Calculations on Bi4As4Se8TeS3 (No. 6) with rev-vdW-DF2 yield a lattice constant a of 6.878 Å, a lattice constant b of 3.968 Å, a lattice constant c of 19.02 Å, a density of 6.425 g/cm³, a mean distance to the nearest neighbour of 2.719 Å and a β of the conventional cell of 97.40 °.
With r2SCAN+rVV10, we obtain for CaNi2Sb2O4Se2 (No. 139) (-2.4% axial strain in the [110] direction) a lattice constant a of 3.693 Å, a lattice constant c of 25.87 Å, a density of 5.865 g/cm³, a mean distance to the nearest neighbour of 2.188 Å, a shortest distance from O to its first shell of neighbours of 2.067 Å and a longest distance from O to its first shell of neighbours of 2.067 Å.
With r²SCAN, we obtain for Ti3VRu2Si4 (No. 38) a lattice constant a of 3.830 Å, a lattice constant b of 8.739 Å, a lattice constant c of 8.572 Å, a density of 5.891 g/cm³, a mean distance to the nearest neighbour of 2.440 Å and a shortest distance from V to its first shell of neighbours of 2.520 Å.
With r²SCAN, we obtain for FeNi9Cu2 (No. 123) a lattice constant a of 3.512 Å, a lattice constant c of 10.47 Å, a density of 9.140 g/cm³ and a mean distance to the nearest neighbour of 2.471 Å.
When unstrained Fe3C (orthorhombic, Pnma) is measured, the density is 7.67 g/cm³. When unstrained Fe3C (ε, P6322) is measured, a = 4.77, c = 4.35 Å. With GGA-PBEsol, we obtain for epsilon-triiron carbide ((0001) in-plane biaxial strain of -2.25%) a lattice constant a of 4.478 Å, a lattice constant c of 4.347 Å, a density of 7.898 g/cm³, a mean distance to the nearest neighbour of 1.875 Å, a shortest distance from Fe to its first shell of neighbours of 1.875 Å and a longest distance from Fe to its first shell of neighbours of 1.875 Å.
With r2SCAN+D3(BJ), we obtain for C6H12N2S4 (No. 2) (under 4 GPa pressure) a lattice constant a of 5.386 Å, a lattice constant b of 6.298 Å, a lattice constant c of 7.241 Å, a density of 1.853 g/cm³, a mean distance to the nearest neighbour of 1.201 Å and a shortest distance from H to its first shell of neighbours of 1.029 Å.
With r2SCAN+rVV10, we obtain for V2SSe3 (No. 31) a lattice constant a of 3.337 Å, a lattice constant b of 5.915 Å, a lattice constant c of 12.22 Å, a density of 5.107 g/cm³, a mean distance to the nearest neighbour of 2.403 Å and a shortest distance from Se to its first shell of neighbours of 2.453 Å.
Calculations on CsBrF6 (cesium hexafluorobromate(V)) (No. 166) with HSE06 (remark: doubtful: two programs disagree under PBEsol) yield a lattice constant a of 5.863 Å.
When unstrained CsPbBr3 (orthorhombic, Pnma) is measured, the density is 4.87 g/cm³ (300 K). With HSE06, we obtain for tetragonal caesium lead bromide (-2% axial strain in the [001] direction) a lattice constant a of 8.324 Å, a lattice constant c of 5.913 Å, a density of 4.700 g/cm³, a mean distance to the nearest neighbour of 3.137 Å, a shortest distance from Cs to its first shell of neighbours of 3.743 Å and a longest distance from Cs to its first shell of neighbours of 4.162 Å.
Calculations on Mg4HfZrFe2Rh8 (No. 139) with GGA-PBEsol yield a lattice constant a of 6.167 Å, a lattice constant c of 12.41 Å, a density of 9.160 g/cm³ and a mean distance to the nearest neighbour of 2.655 Å.
Experimentally, CdO (Fm-3m) has a density of 8.15 g/cm³ (293 K, crystalline). With r²SCAN, we obtain for CdO (cadmium monoxide) (No. 221) a lattice constant a of 2.900 Å, a density of 8.746 g/cm³ and a mean distance to the nearest neighbour of 2.511 Å.
With HSE06, we obtain for CdHg2S2Se (No. 36) a lattice constant a of 12.74 Å, a lattice constant b of 7.353 Å, a lattice constant c of 6.929 Å, a density of 6.721 g/cm³, a mean distance to the nearest neighbour of 2.576 Å and a shortest distance from Se to its first shell of neighbours of 2.661 Å.